a photodiode's simulation (drift-diffusion, with HSE06's gap and carriers and r²SCAN's spectrum) gives Mg3MoO6 (space group R3) a bandwidth-efficiency product of 0.00 GHz and a quantum efficiency η at λ = 850 nm of 0.00 %.